Simulation summary

Within DFT (r2SCAN), ReIr3 (P63/mmc) is found to have a L* value of 81, a CIELAB a* of 0.00, a CIELAB b* (+ yellow, − blue) of -4 and a colour coordinate C* (CIELAB) of 4.

Within DFT (r2SCAN), holmium copper germanide (HoCu2Ge2) (I4/mmm) is found to have a L* value of 75, a CIELAB a* of 4, a CIELAB b* (+ yellow, − blue) of 0.00 and a colour coordinate C* (CIELAB) of 4.

Within DFT (r2SCAN), TiMnFe intermetallic (Imma) is found to have a L* value of 82, a CIELAB a* of -1, a CIELAB b* (+ yellow, − blue) of 7 and a colour coordinate C* (CIELAB) of 7.

titanium vanadium carbide (TiVC2) (R-3m) was studied in DFT (r2SCAN), where its L* value equals 74, its CIELAB a* equals 0.00, its CIELAB b* (+ yellow, − blue) equals -7 and its colour coordinate C* (CIELAB) equals 7.

yttrium bismuth fluoride (YBi2F11) (Ibam) was studied in DFT (r2SCAN), where its L* value equals 23, its CIELAB a* equals 0.00, its CIELAB b* (+ yellow, − blue) equals -7 and its colour coordinate C* (CIELAB) equals 7.

Within DFT (r2SCAN), MgTaRu2 intermetallic (P4/mmm) is found to have a L* value of 77, a CIELAB a* of -1, a CIELAB b* (+ yellow, − blue) of -3 and a colour coordinate C* (CIELAB) of 3.

Within DFT (r2SCAN), Y2Rh3Ge (R-3m) is found to have a L* value of 81, a CIELAB a* of 0.00, a CIELAB b* (+ yellow, − blue) of 1 and a colour coordinate C* (CIELAB) of 1.

Within DFT (r2SCAN), NiAu2Sn4 intermetallic (R-3m) is found to have a L* value of 86, a CIELAB a* of -1, a CIELAB b* (+ yellow, − blue) of -1 and a colour coordinate C* (CIELAB) of 1.